DFT results

Formula & Functional & Remark & Adatom binding energy relative to the free atom (negative = bound) [eV] \\
\hline
Al adatom on W(211) & r2SCAN+rVV10 & this method missed its lab check on metal adatoms; the program warned about an electronic state; the slab's magnetism may be an artefact & -5.044 \\
Ag adatom on Zn(0001) & PBEsol & the same calculation in r2SCAN+rVV10 missed its lab check on metal adatoms & -1.796 \\